DFT results

| Crystal | System | Functional | Remark | Result |
|---|---|---|---|---|
| clean TiN(100) surface | bis(ethylcyclopentadienyl)ruthenium adsorbed on a full inhibitor layer of CF3C2H4SH (bound by CF3C2H4SH → C3H4SF3* + ½ H2; 5.6 per nm²), less one molecule per cell,, in-plane cell area 1.78 nm² | rev-vdW-DF2//r²SCAN+rVV10 | not checked against measurements | molecular adsorption energy (negative if bound) -0.61 eV |
| non-crystalline SiO2 with 4.1 surface OH groups per square nanometer | reaction O-H* + Ru(EtCp)2 → O-Ru(EtCp)* + EtCpH (Ru(EtCp)2 = bis(ethylcyclopentadienyl)ruthenium) at a full inhibitor layer of (dimethylamino)dimethyl(3,3,3-trifluoropropyl)silane (bound by SiMe2(C2H4CF3)(NMe2) + H* → SiC5H10F3* + C2H7N; 2.1 per nm²), less one molecule per cell,, in-plane cell area 1.45 nm² | rev-vdW-DF2//r²SCAN+rVV10 | not checked against measurements; from a constrained structure, not a true saddle; one patch of a glass that a learned potential made; the slab has a lower form | transition-state energy (relative to the separated reactants) 1.49 eV; activation barrier (from the adsorbed state) 2.53 eV |